DFT results

Crystal; System; Functional; Remark; Result
amorphous Ga-Zn mixed oxide with a molar Ga-to-Zn ratio of 2:1; "O atom (bonded to 1 Ga and 2 Zn; 3.57 Å from the defect) at interstitial H (charge -1; as a hydroxyl; nearest metals Ga at 2.5 Å, Ga at 2.7 Å, Ga at 3.1 Å, Ga at 3.3 Å and Ga at 3.3 Å)"; HSE06 on r²SCAN geometries; "such values missed their lab check; a learned potential made the glass; metals trap two of the electrons; includes a lasting rearrangement of the glass"; C_Q(¹⁷O) 5.51 MHz
amorphous In-Ga-Zn oxide (In:Ga:Zn = 2:3:1); O atom (bonded to 1 In and 2 Ga at 1.84 to 2.16 Å), defect-free, quenched sample 6; r2SCAN; "such values missed their lab check; a learned potential made the glass"; "C_Q(¹⁷O) 5.16 MHz; asymmetry parameter η of the electric field gradient tensor 0.24"
amorphous In-Zn mixed oxide with a molar In-to-Zn ratio of 2:1; "O atom (bonded to 4 In; 3.10 Å from the defect) at an O vacancy (charge +2; the missing O was bonded to 2 In and 2 Zn; nearest metals Zn at 2.0 Å, In at 2.2 Å, Zn at 2.3 Å, In at 2.4 Å and In at 3.6 Å)"; LAK on r²SCAN geometries; "such values missed their lab check; a learned potential made the glass; includes a lasting rearrangement of the glass"; C_Q(¹⁷O) 3.73 MHz
amorphous In-Ga-Zn-O (In:Ga:Zn = 1:2:1); "O atom (bonded to 2 Ga and 1 Zn; 3.01 Å from the defect) at an O vacancy (charge 0; the missing O was bonded to 2 In, 1 Ga and 1 Zn; nearest metals Zn at 1.7 Å, In at 2.1 Å, In at 2.1 Å, Ga at 2.5 Å and In at 3.3 Å)"; HSE06 on r²SCAN geometries; "such values missed their lab check; a learned potential made the glass"; C_Q(¹⁷O) 6.24 MHz